DFT-HSE06 gives Zr3CoNi2Al3 (P-62m) a calculated Eg of 0.00 eV.

DFT-PBEsol gives Y2ZnGa3 (P3m1) a calculated Eg of 0.00 eV.

DFT-HSE06 predicts that the Y5RhAu4(110) surface (P4/mmm) (5.0 Å slab) has a calculated Eg of 0.00 eV.

HSE12s gives the (100) surface of YPt2Cu2 (I4/mmm) (3.7 Å film) a calculated Eg of 0.00 eV.

DFT-PBEsol predicts that the MnIr2Co(100) surface (I-4m2) (7.3 Å slab) (remark: doubtful) has a calculated Eg of 0.00 eV.

DFT-r2SCAN gives the In4AlAs3Sb2(010) surface (Cm) (4.4 Å slab) a calculated Eg of 1.70 eV.

DFT-r2SCAN gives Ti2Pt3Zn (C2/m) a calculated Eg of 0.00 eV.

DFT-HSE06 predicts that Ti3Nb3GeSi2 (P-62m) has a calculated Eg of 0.00 eV.

rev-vdW-DF2 predicts that a (110)-oriented film of HfAl (ca. 12 Å thick, outermost hafnium exchanged for titanium) has a calculated Eg of 0.00 eV.

DFT-PBEsol predicts that the CuCN2(100) surface (Cmcm) (7.4 Å slab) has a calculated Eg of 0.00 eV.

DFT-HSE06 gives the Pt2PdSn6(10-10) surface (P-3m1) (11.8 Å slab) a calculated Eg of 0.00 eV.

DFT-HSE06 gives the Y5Au4Al(101) surface (P4/mmm) (10.5 Å slab) a calculated Eg of 0.00 eV.